Simulation summary

We ran r2SCAN with a full core hole on the O atom (of those within 4 Å) whose 1s level changes most at an O vacancy (charge 0) in non-crystalline InGaZnO4 (remark: such values missed their lab check; a learned potential made the glass; some sites may ionize in a larger cell; some sites include a lasting rearrangement of the glass) and found that its centroid of the O K-edge X-ray absorption spectrum from 528 to 548 eV, broadened by 1 eV, aligned to the experimental peak of ZnO and averaged over the 4 O sites coordinated by 1 In and 2 Ga is 538.65 eV, its centroid of the O K-edge X-ray absorption spectrum between 528 and 548 eV, broadened by 1 eV, aligned to the experimental peak of ZnO and averaged over the 7 sites where O is coordinated by 1 In, 1 Ga and 1 Zn is 538.44 eV, its centroid of the O K-edge X-ray absorption spectrum between 528 and 548 eV, broadened by 1 eV, aligned to the experimental peak of ZnO and averaged over the 5 sites where O is coordinated by 1 In, 1 Ga and 2 Zn is 538.49 eV, its centroid of the O K-edge X-ray absorption spectrum from 528 to 548 eV, broadened by 1 eV, aligned to the experimental peak of ZnO and averaged over the 4 O sites coordinated by 1 In and 3 Zn is 538.28 eV, its O K-edge XAS onset shift vs. the same atom without the defect (mean of 64 sites) is -0.23 eV and its lowest value over 64 sites of the oxygen K-edge X-ray absorption onset shift, referenced to the same atom without the defect is -1.11 eV.